Computed values

SrCaFeSnO6 (F-43m, No. 216) by r²SCAN+U -> site moments (Fe) 3.54 μB